We ran GGA-PBE on InAlGa2O6 (R3) and found that its bulk modulus is 185 GPa.

We ran GGA-PBEsol on Mg2SSe (R3m) and found that its density is 2.728 g/cm³, its mean distance to the nearest neighbour is 2.478 Å, its lattice constant a is 4.093 Å, its lattice constant c is 20.09 Å and its mean distance from the Mg site to its 4 nearest neighbours is 2.509 Å.

We ran DFT-LDA on Al2Ni (P-3m1) (remark: without LO-TO splitting) and found that its top optical phonon is 372 cm⁻¹.

When TiPbO2Se (P4mm) is calculated with GGA-PBEsol (remark: doubtful), the mean electron mass is 0.82 electron masses.